When the (110) surface of Ti3GaC in C2/m (11.8 Å film) is calculated with HSE06, the work function is 3.0 eV.
We ran r²SCAN on the (101) surface of Ti5Mn4Fe in P4/mmm (8.6 Å film) (remark: doubtful) and found that its work function is 3.6 eV.
When a film, in (010) orientation, of ZnHf₂Si (film thickness ~9 Å, plane indexed on the ordered lattice, Ga replacing the outermost Zn atoms) is calculated with HSE06, the work function is 4.1 eV.
When the (110) surface of Zr2Pd2AlSb in I-42d (6.6 Å film) is calculated with HISS+SOC (remark: doubtful), the work function is 3.8 eV.
We ran HSE06 on the Pt₂MgCa₂ (1 0 0) surface in Immm, No. 71 (4.3 Å slab) and found that its work function is 3.3 eV.
We ran HISS+SOC on the PtTe (1 0 1) surface in P4₂/mmc, No. 131 (6.8 Å slab) and found that its work function is 5.4 eV.
When a film, in (101̄0) orientation, of In₆MgCa₂ (≈11-Å-thick layer, indices in the ordered crystal's lattice basis) is calculated with HSE06, the work function is 3.5 eV.
When the AlTaSi (0001) surface in P3₂12, No. 153 (13.5 Å slab) is calculated with WC, the work function is 4.1 eV.
When the NbTa₂ZrN₄ (112̄0) surface in P6̄m2, No. 187 (4.5 Å slab) is calculated with r²SCAN, the work function is 4.0 eV.
When the AuPdSc₂ (1 1 0) surface in P4/mmm, No. 123 (9.4 Å slab) is calculated with HISS, the work function is 3.5 eV.
We ran LDA on the InTi₂ (112̄0) surface in P6₃/mmc, No. 194 (4.7 Å slab) and found that its work function is 4.3 eV.
When the TaCaGe (1 0 1) surface in P4/nmm, No. 129 (14.3 Å slab) is calculated with LDA, the work function is 2.8 eV.
We ran HISS on the Bi₃AsSe₂ (0 1 0) surface in C2/c, No. 15 (20.7 Å slab) and found that its work function is 3.8 eV.
We ran HSE06 on the Zr₄Mg₃ (0001) surface in P6₃/m, No. 176 (9.9 Å slab) and found that its work function is 4.0 eV.
We ran HSE06 on the MoV₂CrN₄ (112̄0) surface in P3m1, No. 156 (6.8 Å slab) and found that its work function is 4.1 eV.
We ran TASK on an atomically thin sheet of Ge₂S₃Te (remark: doubtful) and found that its work function is 5.1 eV.
We ran HSE12 on the Ge₃SiC₄ (0 1 0) surface in Cm, No. 8 (9.8 Å slab) (remark: doubtful) and found that its work function is 4.8 eV.
We ran HSE06 on a film, in (001) orientation, of Al₂Ni₂Co (film thickness ~7 Å, plane indexed on the ordered lattice, Cu replacing the outermost Ni atoms) and found that its work function is 4.6 eV.
When the Sn₂VNb₄ (0001) surface in R3̄m, No. 166 (13.1 Å slab) is calculated with r²SCAN, the work function is 4.0 eV.
We ran r²SCAN on the Ni₄LaCaGe₂ (112̄0) surface in P6̄m2, No. 187 (6.1 Å slab) and found that its work function is 3.5 eV.
We ran HISS on the MoSi2-type AlAu₂ (1 0 0) surface (8.3 Å slab) and found that its work function is 4.6 eV.
We ran PBEsol on the (10-10) surface of Ti3Nb3GeSi2 in P-62m (11.8 Å film) and found that its work function is 4.2 eV.
When the WUC₂ (0 0 1) surface in Pnma, No. 62 (5.5 Å slab) is calculated with SG4, the work function is 4.7 eV.
When the GaRh₅Y₆ (0 0 1) surface in Immm, No. 71 (21.7 Å slab) is calculated with r²SCAN, the work function is 3.3 eV.
When the Al₈RhIr₂ (0 0 1) surface in Immm, No. 71 (11.4 Å slab) is calculated with SOGGA, the work function is 4.6 eV.
We ran PBEsol on the (11-20) surface of Hf6CN2 in P-31m (11.1 Å film) and found that its work function is 3.3 eV.
We ran r²SCAN on the Mn₄MoV₅ (1 0 1) surface in P4/mmm, No. 123 (11.3 Å slab) and found that its work function is 4.0 eV.
When the AuPt₄ (1 0 1) surface in I4/m, No. 87 (10.0 Å slab) is calculated with PBEsol, the work function is 5.3 eV.
We ran r2SCAN+rVV10 on the CuTiGeSi (1 0 0) surface in P4/nmm, No. 129 (3.6 Å slab) and found that its work function is 4.1 eV.
We ran r2SCAN+D3(BJ) on an atomically thin sheet of La₂SeSTe₄ in Amm2, No. 38 (number of layers: 2) (remark: doubtful: the differences between the cells may be largely numerical noise or rounding) and found that its work function is 5.0 eV.
When the Pb₃Au (1 0 0) surface in I4̄2m, No. 121 (9.0 Å slab) is calculated with HSE06, the work function is 3.8 eV.
We ran PBEsol on the (11-20) surface of RuIr in P-6m2 (4.1 Å film) and found that its work function is 4.9 eV.